TaV2N in No. 12, (001) facet, thickness t = 11.3 Å by HLE17 (remark: doubtful) -> magnetic moment per atom 0.36 μ_B/atom
Fe2AlSi in No. 221, neutral Si monovacancy (V_{Si}) (site 1 of 2), calculated in a cell of 32 atoms by r²SCAN+rVV10 -> near-Fermi-level density of states (DOS, window half-width ≈ 0.4 eV) 0.423 states/eV per atom, spin polarization around the Fermi energy -38.73 %, net spin magnetisation per cell 8.74 μB, largest single-site spin moment (m_max) 1.433 μB